Simulation summary

Compound; Space group; Method; Real part of the dielectric constant at a wavelength of 633 nm; Imaginary relative permittivity (2nk) at 633 nm
SrIr; P6₃/mmc, No. 194; r²SCAN+rVV10; 4.8; 15
CaAu₂; P6₃/mmc, No. 194; r2SCAN; -4.2; 15
BaCuAl; Pnma, No. 62; r2SCAN; -3.7; 14
Ba₃Rh₃In; Cmcm, No. 63; r2SCAN; 2.1; 18
Sr₂AgIn₂; C2/m, No. 12; r2SCAN; -5.0; 14
Y₄ScRu₅; P4/mmm, No. 123; r2SCAN; 0.31; 12
Ni₆ZnGa₅; Cmmm, No. 65; r2SCAN; -1.3; 9.0
TaMn₄Zn; F-43m, No. 216; r2SCAN; -6.5; 35
Y₂Pd₃CuGe₄; P-4m2, No. 115; r2SCAN; -6.7; 11
PdAu₅Zn₂; Pbam, No. 55; r2SCAN; -11; 14
ZrNbSe₄; P2/m, No. 10; r²SCAN+rVV10; 1.9; 8.1
ordered V₂Ga₀.₅Al₀.₅; P4/mmm, No. 123; r2SCAN; 11; 23